First-principles data

[HSE06] Cd3RhO6 [Ia-3]: calculated band gap = 0.87 eV
[r²SCAN+rVV10] CdCo3S4 (cadmium cobalt sulfide) [P3m1]: volume = 19.5 Å³/atom